Formula & Space group & System & Theory & Remark & Result \\
\hline
alpha-aluminum(III) oxide & R-3c & chlorine-fluorine pair (Cl_{O}–F_{O}), lowest-energy configuration for each charge state & DFT-r2SCAN & not checked against measurements & relaxation volume in charge state 0 18.8 Å3; slope of the defect formation energy versus biaxial strain in the (001) plane (tensile positive) for charge state 0 -559 meV/%; lowest slope of formation energy vs. tensile strain among defect orientations, uniaxial stress along [100], charge 0 -264 meV/%; strain derivative of the defect formation energy for uniaxial stress along [100] (tensile strain positive), charge state 0, maximum over defect orientations -129 meV/% \\
4H-carborundum & P6₃mc & interstitial chromium (Crᵢ), in the most stable geometry along its diffusion pathway & DFT-r2SCAN & not checked against measurements & trace of the relaxation volume tensor for q = +1, E_F at the VBM 8.2 Å3; relaxation volume of the defect with charge +1, electron chemical potential at the CBM 8.6 Å3 \\
m-hafnium(IV) oxide & - & calcium-nitrogen pair (Ca_{Hf}–N_{O}), lowest-energy configuration for each charge state & DFT-HSE06 & not checked against measurements & trace of the relaxation volume tensor for q = +2, E_F at the VBM 10.0 Å3; relaxation volume of the defect with charge +2, electron chemical potential at the CBM 10.1 Å3 \\
zinc-blende GaAs & F-43m & Cu on Ga's site next to interstitial Li, in its lowest form at each charge & DFT-r2SCAN & - & trace of the relaxation volume tensor for q = -1, E_F at the VBM 1.0 Å3; relaxation volume of the defect with charge -1, electron chemical potential at the CBM -16.7 Å3; ∂E^f/∂ε_biax, (001) plane, tensile ε > 0, q = -1, E_F = VBM -5 meV/%; strain sensitivity of the defect formation energy under [110] uniaxial tensile stress, signed minimum over orientations (q = -1, Fermi level at VBM) -3 meV/%; maximum strain derivative of the defect formation energy over orientations, uniaxial tension along [110], charge state -1, Fermi level at the VBM -2 meV/% \\